amorphous oxide of Ga and Zn in the atomic ratio 2:1, Ga atom (bonded to 4 O; 3.50 Å from the defect) at an O vacancy with one H 3.5 Å away (charge -1; as H on metal; the missing O was bonded to 2 Ga and 1 Zn; the metals nearest to the vacant site are Ga at 1.3 Å, Ga at 1.8 Å, Zn at 2.1 Å, Ga at 3.2 Å and Ga at 3.5 Å)
functional: DFT-r2SCAN
remark: not checked against measurements; a learned potential made the glass; metals trap two of the electrons; without the cell's charged background, about 0.2 eV higher per unit of positive charge; with the core hole its sign may differ
initial-state Ga 1s core-level binding energy shift relative to the Ga average in the defect-free film: 0.17 eV
initial-state contribution to the Ga 1s binding energy shift, referenced to the same atom with no defect present: -0.05 eV

amorphous oxide of In and Ga in the atomic ratio 1:5, Ga atom (neighbours O at 1.79, 1.79, 1.87 and 1.94 Å; nearest metal Ga at 2.69 Å; 2.29 Å from the defect) at interstitial H (charge +1; as a hydroxyl; nearest metals Ga at 2.3 Å, Ga at 2.5 Å, In at 2.5 Å, Ga at 2.6 Å and Ga at 3.0 Å)
functional: DFT-r2SCAN
remark: not checked against measurements; a learned potential made the glass; without the cell's charged background, about 0.2 eV higher per unit of positive charge; with the core hole its sign may differ
initial-state Ga 1s core-level binding energy shift relative to the Ga average in the defect-free film: -0.03 eV
initial-state contribution to the Ga 1s binding energy shift, referenced to the same atom with no defect present: 0.66 eV

amorphous In-Ga-Zn-O (In:Ga:Zn = 1:4:1), Ga atom (bonded to 4 O; 2.76 Å from the defect) at interstitial H (charge -1; as H on metal; nearest metals Ga at 1.8 Å, In at 1.9 Å, Ga at 2.8 Å, Ga at 3.0 Å and Zn at 3.2 Å)
functional: DFT-r2SCAN
remark: not checked against measurements; a learned potential made the glass; usually not the lowest form at this charge; without the cell's charged background, about 0.2 eV higher per unit of positive charge; with the core hole its sign may differ
initial-state Ga 1s core-level binding energy shift relative to the Ga average in the defect-free film: 0.28 eV
initial-state contribution to the Ga 1s binding energy shift, referenced to the same atom with no defect present: -0.33 eV

InGaZnO₄ in the amorphous phase, Ga atom (neighbours O at 1.88, 1.88, 1.92 and 2.03 Å; H at 1.69 Å; nearest metal Ga at 3.01 Å; 1.69 Å from the defect) at an O vacancy holding one H (charge -1; as H on metal; the missing O was bonded to 1 In, 1 Ga and 1 Zn; nearest metals Ga at 1.7 Å, Zn at 1.7 Å, In at 2.4 Å, Ga at 2.6 Å and In at 2.9 Å)
functional: DFT-r2SCAN
remark: not checked against measurements; a learned potential made the glass; it may ionize in a larger cell; metals trap two of the electrons, and in HSE06 such forms are almost never as stable as charge +1; without the cell's charged background, about 0.2 eV higher per unit of positive charge; with the core hole its sign may differ
initial-state Ga 1s core-level binding energy shift relative to the Ga average in the defect-free film: -0.15 eV
initial-state contribution to the Ga 1s binding energy shift, referenced to the same atom with no defect present: -0.23 eV